crystal & case & theory & shorter of the two new Ge-Si bond distances in the product [Å] & larger of the two new germanium–silicon bond lengths in the product structure [Å] \\
\hline
otherwise H-terminated Si(001)-(2×1) with rebonded SB steps & reaction GeH2(g) → GeH2* (addition to dangling bonds; the Ge atom bridges the two sites) at the two atoms of the upper terrace's last dimer (bare Si and bare Si), A = 4.73 nm² per surface cell & r2SCAN+rVV10 & 2.38 & 2.38 \\